Computed values

With r2SCAN+rVV10, we obtain for trigonal RbGaSbH [P3m1, No. 156] (temp. 300 K) a lattice thermal conductivity along the a axis within a single 100 nm grain of 3.2 W m-1 K-1, a lattice thermal conductivity along the b axis within a single 100 nm grain of 3.2 W m-1 K-1 and a c-axis lattice thermal conductivity of a single 100 nm grain of 2.1 W m-1 K-1.

Calculations on trigonal SrMg2N2 [P-3m1, No. 164] with r²SCAN yield a maximum phonon wavenumber of 604 1/cm, a frequency of the highest longitudinal optical (LO) mode at the Γ point of 604 1/cm, an average phonon frequency of 322 1/cm, a Debye characteristic temperature from the first moment of the phonon spectrum of 617 K, a largest gap in the vibrational density of states (VDOS) of 0 1/cm and a phonon zero-point energy EZP of 59.8 meV per atom.

Calculations on trigonal BaCu2GeSe4 [P3121, No. 152] with r2SCAN+rVV10 and r2SCAN yield a ⟨ħω_LO⟩ of 20 meV.

Calculations on trigonal ScTiSbO6 [P-31c, No. 163] (temp. 300 K) with r²SCAN yield a Λ_median of heat-carrying phonons of 49 nm, a median vg of heat-carrying phonons of 3.7 km s⁻¹ and a median relaxation time τ of the heat carriers of 12 ps.